Q: What does r2SCAN give for AlGa14O24V (P1) (remark: the magnetic order is undecided)?
A: The magnetic moment per atom is 0.05 μB per atom.

Task: estimate the r2SCAN result for Fe3Mn7 (P2_1) (remark: the magnetic order is undecided).
Answer: magnetic moment per atom 1.05 μB per atom

Task: estimate the r2SCAN+rVV10 result for AsIn2LiSe2 (I-4m2).
Answer: magnetic moment per atom 0.00 μB per atom

Task: estimate the r2SCAN result for CTa3Zn3 (Fd-3m).
Answer: magnetic moment per atom 0.00 μB per atom

Q: What does r2SCAN give for FeK2NaO3 (P-1)?
A: The magnetic moment per atom is 0.00 μB per atom.

Q: What does r2SCAN+rVV10 give for CuScSe2 (C2/m)?
A: The magnetic moment per atom is 0.00 μB per atom.

Q: What does r2SCAN+rVV10 give for Mo2Si3Ti3 (P6_3/mcm)?
A: The magnetic moment per atom is 0.00 μB per atom.

Task: estimate the r2SCANh result for AgPbSbTe3 (P3m1).
Answer: magnetic moment per atom 0.00 μB per atom

Q: What does r2SCAN+rVV10 give for K4ThO4 (C2/m)?
A: The magnetic moment per atom is 0.00 μB per atom.

Task: estimate the r2SCAN result for Ni3RuSi2 (Pmc2_1).
Answer: magnetic moment per atom 0.00 μB per atom

Q: What does r2SCAN give for CuNiTh (Pmma)?
A: The magnetic moment per atom is 0.00 μB per atom.

Task: estimate the r2SCAN result for FeLu12O28Ta3 (C2) (remark: the magnetic order is undecided).
Answer: magnetic moment per atom 0.07 μB per atom

Q: What does r2SCAN+rVV10 give for NiGa31Sb24As8 (Cm) (remark: the magnetic order is undecided)?
A: The magnetic moment per atom is 0.02 μB per atom.

Task: estimate the r2SCAN result for Zr2S (P63/mmc).
Answer: magnetic moment per atom 0.00 μB per atom

Q: What does r2SCAN+rVV10 give for BeCdS2 (Pna2_1)?
A: The magnetic moment per atom is 0.00 μB per atom.

Q: What does r2SCAN give for Rh3SbY (I4mm)?
A: The magnetic moment per atom is 0.00 μB per atom.

Q: What does r2SCAN give for Hf3O12Sc4 (P-1)?
A: The magnetic moment per atom is 0.00 μB per atom.

Q: What does r2SCAN+rVV10 give for TlTa2S4 (Imm2)?
A: The magnetic moment per atom is 0.00 μB per atom.

Q: What does r2SCAN give for BaPd2Zn3 (P6/mmm)?
A: The magnetic moment per atom is 0.00 μB per atom.

Q: What does r2SCAN+rVV10 give for Bi2MoO6 (Cmce)?
A: The magnetic moment per atom is 0.00 μB per atom.

Task: estimate the HSE06 result for Mg(SCN)2 (C2/c).
Answer: magnetic moment per atom 0.00 μB per atom

Q: What does r2SCAN+rVV10 give for Ga3RuSm3 (C2/m) (remark: 4f moments left out; the magnetic order is undecided)?
A: The magnetic moment per atom is 0.09 μB per atom.

Q: What does r2SCAN give for O7Pa2Pb2 (P1)?
A: The magnetic moment per atom is 0.00 μB per atom.

Task: estimate the r2SCAN result for Zr6CuBi2 (P-62m).
Answer: magnetic moment per atom 0.00 μB per atom